wurtzite AlN with Lu on 16.7% of the cation sites ((0001) film at -3% biaxial strain, one quasi-random Al40Lu8N48 cell) was studied in r²SCAN+rVV10 (remark: this method missed its lab check), where its basal-plane high-frequency permittivity ε_∞,11, 3 ∥ c equals 4.62 and its ε_zz^∞ (z ∥ c) equals 4.82.
wurtzite AlN alloyed with Ca and Hf at 8.33% and 8.33% of the cation sites, respectively ((0001) film, equibiaxial strain -2%, one SQS realization, cell contents Al40Ca4Hf4N48) was studied in PBEsol (remark: the same calculation in r2SCAN+rVV10 missed its lab check), where its basal-plane high-frequency permittivity ε_∞,11, 3 ∥ c equals 5.00 and its ε_zz^∞ (z ∥ c) equals 5.28.
yttrium-doped wurtzite Al0.67Sc0.33N (16.7% of cation sites) ((0001) film, equibiaxial strain 0%, one SQS realization, cell contents Al24Sc16Y8N48) was studied in r²SCAN+rVV10 (remark: this method missed its lab check), where its basal-plane high-frequency permittivity ε_∞,11, 3 ∥ c equals 5.41 and its ε_zz^∞ (z ∥ c) equals 5.60.
Within r²SCAN+rVV10, wurtzite ZnO alloyed with Na and B at 4.17% and 4.17% of the cation sites, respectively (zero stress, one Zn44Na2B2O48 special quasirandom structure (SQS)) (remark: this method missed its lab check) is found to have a basal-plane high-frequency permittivity ε_∞,11, 3 ∥ c of 4.23 and an ε_zz^∞ (z ∥ c) of 4.29.
beryllium-doped wurtzite ZnO (25% of cation sites) ((0001) film, equibiaxial strain 0%, one SQS realization, cell contents Zn36Be12O48) was studied in r²SCAN+rVV10 (remark: this method missed its lab check), where its basal-plane high-frequency permittivity ε_∞,11, 3 ∥ c equals 3.87 and its ε_zz^∞ (z ∥ c) equals 3.95.
Within r2SCAN, lanthanum-doped wurtzite Al0.67Sc0.33N (16.7% of cation sites) ((0001) film, equibiaxial strain 0%, one SQS realization, cell contents Al24Sc16La8N48) (remark: the same calculation in r2SCAN+rVV10 missed its lab check) is found to have a basal-plane high-frequency permittivity ε_∞,11, 3 ∥ c of 5.80 and an ε_zz^∞ (z ∥ c) of 5.91.
Within PBEsol, wurtzite Al0.67Sc0.33N alloyed with Zn at 2.08% of the metal sites and O at 2.08% of the non-metal sites (zero stress, one Al31Sc16ZnN47O special quasirandom structure (SQS)) (remark: the same calculation in r2SCAN+rVV10 missed its lab check) is found to have a basal-plane high-frequency permittivity ε_∞,11, 3 ∥ c of 5.40 and an ε_zz^∞ (z ∥ c) of 5.77.
lutetium-doped wurtzite GaN (8.33% of cation sites) ((0001) film, equibiaxial strain 0%, one SQS realization, cell contents Ga44Lu4N48) was studied in r2SCAN (remark: the same calculation in r2SCAN+rVV10 missed its lab check), where its basal-plane high-frequency permittivity ε_∞,11, 3 ∥ c equals 5.51 and its ε_zz^∞ (z ∥ c) equals 5.67.
Within r2SCAN, wurtzite GaN with Mg on 8.33% of the cation sites and Ti on 8.33% of the cation sites (stress-free, one quasi-random Ga40Mg4Ti4N48 cell) (remark: the same calculation in r2SCAN+rVV10 missed its lab check) is found to have a basal-plane high-frequency permittivity ε_∞,11, 3 ∥ c of 5.60 and an ε_zz^∞ (z ∥ c) of 5.84.
Within r2SCAN, wurtzite Al0.75Sc0.25N alloyed with Mg at 2.08% of the metal sites and O at 2.08% of the non-metal sites (zero stress, one Al35Sc12MgN47O special quasirandom structure (SQS)) (remark: the same calculation in r2SCAN+rVV10 missed its lab check) is found to have a basal-plane high-frequency permittivity ε_∞,11, 3 ∥ c of 4.75 and an ε_zz^∞ (z ∥ c) of 4.94.
wurtzite GaN with B on 6.25% of the cation sites (stress-free, one quasi-random Ga45B3N48 cell) was studied in PBEsol (remark: the same calculation in r2SCAN+rVV10 missed its lab check), where its basal-plane high-frequency permittivity ε_∞,11, 3 ∥ c equals 5.82 and its ε_zz^∞ (z ∥ c) equals 6.02.
wurtzite AlN with Ca on 4.17% of the cation sites and V on 2.08% of the cation sites (stress-free, one quasi-random Al45Ca2VN48 cell) was studied in r²SCAN+rVV10 (remark: this method missed its lab check), where its basal-plane high-frequency permittivity ε_∞,11, 3 ∥ c equals 4.45 and its ε_zz^∞ (z ∥ c) equals 4.68.